Calculated properties

## C22H24CuN4O4 (P-1), (11-1) slab, outermost layer O (out of CONH), subsurface a half-occupied layer of C2O2H4, 2 C, CH3, CNH (out of CONH) and CH, from the bulk band edges
HSE06 hybrid DFT results
ionization potential: 7.45 eV

## In2CrTiF8 (P-1), (010) slab, outermost layer a half-occupied layer of In, subsurface 2 F, from the bulk band edges
HSE06 hybrid DFT results
ionization potential: 4.86 eV

## RbCuCl3 (C2/c), (001) slab, outermost layer Cl, subsurface Cu, from the bulk band edges
HSE06 hybrid DFT results
ionization potential: 8.38 eV

## Sr2Sn(OH)8 (P21/c), (001) surface, ending in half a plane of O4H2 over 2 H, from the bulk band edges
HSE06 hybrid DFT results
ionization potential: 7.30 eV